We ran r²SCAN on CaMg2Zn10 [Fmmm] and found that its energy of formation is -0.10 eV/atom.

We ran r2SCAN+rVV10 on monoclinic Pb3SnBr6Cl2 [C2/m, No. 12] and found that its energy of formation is -1.04 eV/atom.

When orthorhombic K2PtTeSe [Imm2, No. 44] is calculated with r2SCAN+rVV10, the energy of formation is -0.98 eV/atom.

When orthorhombic SrAu2SnS4 [I222, No. 23] is calculated with r2SCAN+rVV10, the energy of formation is -0.80 eV/atom.

We ran r²SCAN on rhombohedral Cs2LaCu3F12 [R-3m, No. 166] and found that its energy of formation is -2.69 eV/atom.

We ran r2SCAN+rVV10 on tetragonal Tl2PbSiTe4 [I-42m, No. 121] and found that its energy of formation is -0.30 eV/atom.

We ran r²SCAN on rhombohedral Li3Ce3TiS8 [R-3m, No. 166] and found that its energy of formation is -1.92 eV/atom.

When Mg2In8Ga [P4/mmm] is calculated with r²SCAN, the energy of formation is -0.03 eV/atom.

When NiRuP6 [C2/m] is calculated with r²SCAN, the energy of formation is -0.46 eV/atom.

When rhombohedral Bi2CoTiO6 [R3, No. 146] is calculated with r2SCAN+U, the energy of formation is -1.93 eV/atom.

When monoclinic Ca3La2Rh2 [C2/m, No. 12] is calculated with r²SCAN, the energy of formation is -0.46 eV/atom.

We ran r2SCAN+rVV10 on K2BaPbBi2 [Pmc21] and found that its energy of formation is -0.66 eV/atom.

We ran r²SCAN on orthorhombic SrCrN2 [Cmce, No. 64] and found that its energy of formation is -0.94 eV/atom.

We ran r²SCAN on triclinic BaPdF5 [P-1, No. 2] and found that its energy of formation is -2.70 eV/atom.

We ran r2SCAN+rVV10 on rhombohedral Cs2K2ZnSb2 [R-3m, No. 166] and found that its energy of formation is -0.55 eV/atom.

When Ca2Au4InGe3 [P-4m2] is calculated with r²SCAN, the energy of formation is -0.49 eV/atom.

We ran r²SCAN on HfFe4Ga [F-43m] and found that its energy of formation is -0.13 eV/atom.

We ran r²SCAN on tetragonal Ba2Pt4Zn3Ga [P-4m2, No. 115] and found that its energy of formation is -0.74 eV/atom.

When triclinic MoNi8Ir2 [P-1, No. 2] is calculated with r²SCAN, the energy of formation is 0.00 eV/atom.

When triclinic Zr2ON2 [P1, No. 1] is calculated with r²SCAN, the energy of formation is -2.40 eV/atom.

When HfNbMn4 [P-3m1] is calculated with r²SCAN, the energy of formation is -0.12 eV/atom.

We ran r2SCAN+U on TaVF6 [R-3m] and found that its energy of formation is -3.17 eV/atom.

We ran r²SCAN on tetragonal ZrCoZn5 [P4/mmm, No. 123] and found that its energy of formation is -0.13 eV/atom.

When orthorhombic Ba5Pt2Au2 [Cmce, No. 64] is calculated with r²SCAN, the energy of formation is -0.78 eV/atom.